CuSn2Te3 (Immm, #71), +1.2% uniaxial strain along [100]; LDA; DOS within ~0.2 eV of E_F 0.416 states/eV per atom
CaAsF (Cmcm, #63); HSE06 (remark: doubtful: the k-mesh, or the interpolation on it, may be too coarse); DOS within ~0.2 eV of E_F 0.125 states/eV per atom
MnCoPd2Ni2 (P2/m, #10), -1.5% uniaxial strain along [010]; HSE06 (remark: doubtful: the cell isn't fully relaxed); DOS within ~0.2 eV of E_F 0.311 states/eV per atom; DOS spin polarization near E_F -38.82 %; largest single-site spin moment (m_max) 4.148 μB; ΔE vs. the undeformed cell 31.51 meV atom⁻¹; uniaxial normal stress (compression negative) -2.712 GPa
aluminium monotelluride (Fm-3m, #225); PBEsol; DOS within ~0.2 eV of E_F 0.421 states/eV per atom; average Fermi velocity 10.41 10⁵ m/s
TiAlMo5 (Fmm2); HSE06; DOS within ~0.2 eV of E_F 0.529 states/eV per atom
CmO2 (Fm-3m, #225), -1.5% biaxial strain in the (111) plane, other dimensions held; PBEsol+SOC (remark: doubtful); DOS within ~0.2 eV of E_F 0.575 states/eV per atom
Sc2FeTl4Sn2 (I4/mmm, #139); AM05; DOS within ~0.2 eV of E_F 0.792 states/eV per atom; largest single-site spin moment (m_max) 1.718 μB
PdAu6In2 (C2/m, #12); LDA; DOS within ~0.2 eV of E_F 0.284 states/eV per atom
Ni7Cd (Fm-3m, #225); PBEsol; DOS within ~0.2 eV of E_F 1.346 states/eV per atom; DOS spin polarization near E_F -68.34 %; Voigt–Reuss–Hill shear modulus 87.22 GPa; aggregate Young's modulus Y (VRH) 228.4 GPa; elastic constant C11 267.0 GPa; elastic constant C12 166.2 GPa
CdGeS2 (P4/mmm, #123); GAM; DOS within ~0.2 eV of E_F 0.040 states/eV per atom; Voigt–Reuss–Hill shear modulus 33.18 GPa; aggregate Young's modulus Y (VRH) 83.07 GPa; elastic constant C11 101.3 GPa; elastic constant C12 34.14 GPa; elastic constant C13 32.36 GPa
HfZr7 (Immm, #71), +2.4% biaxial strain in the (100) plane; PBEsol; DOS within ~0.2 eV of E_F 1.168 states/eV per atom; ΔE vs. the undeformed cell 16.73 meV atom⁻¹; mean in-plane stress σ_∥ (positive = tensile) 4.883 GPa
hexagonal close-packed elemental rubidium; vdW-DF; DOS within ~0.2 eV of E_F 0.785 states/eV per atom; average Fermi velocity 6.966 10⁵ m/s; total energy with respect to the body-centered cubic phase 26.33 meV atom⁻¹
Ag3Cu3Ga2 (Pmmm), on the lattice of Pd3Cu3Ga2; PBEsol; DOS within ~0.2 eV of E_F 0.273 states/eV per atom
rock-salt gallium(II) telluride (Fm-3m, #225), at 4 GPa; PBEsol; DOS within ~0.2 eV of E_F 0.357 states/eV per atom; average Fermi velocity 12.58 10⁵ m/s
Pt3S3TeSe2 (Cm, #8), +1.6% biaxial strain in the (001) plane, other dimensions held; PBEsol; DOS within ~0.2 eV of E_F 0.162 states/eV per atom; ΔE vs. the undeformed cell 5.065 meV atom⁻¹; mean in-plane stress σ_∥ (positive = tensile) 2.421 GPa
InAlS2 (R-3m); HSE06; DOS within ~0.2 eV of E_F 0.030 states/eV per atom